DFT results

Within r2SCAN meta-GGA, tetragonal AsCoRh (P4/nmm, tetragonal) is found to have an average Bader charge of Co of 0.16 e, an average Bader charge of Rh of -0.05 e and an average Bader charge of As of -0.10 e.
Within r2SCAN meta-GGA, tetragonal B4Fe4Nd (P42/n, tetragonal) is found to have an atomic volume of 10.9 Å^3/atom.